Simulation summary

H-terminated Ge(100)-(2×1), one H per surface dimer atom, SiH3Cl adsorbed, 1.28 nm² cell, gas at 10 Pa; transition-state theory on HSE06-D3(BJ)//r2SCAN+rVV10 (remark: not checked against measurements); lg θeq for molecular adsorption at 250 °C, with no reactions considered: -7.9
amorphous HfO2 with 6.7 OH per nm², tetrakis(dimethylamido)hafnium adsorbed on a full inhibitor layer of chlorotrimethylsilane (bound by SiMe3Cl + H* → SiC3H9* + HCl; 2.5 per nm²), less one molecule per cell,, 1.19 nm² cell, gas at 10 Pa; transition-state theory on r2SCAN+rVV10 (remark: not checked against measurements; one patch of a glass that a learned potential made; with estimated vibrations); lg θeq for molecular adsorption at 250 °C, with no reactions considered: -5.8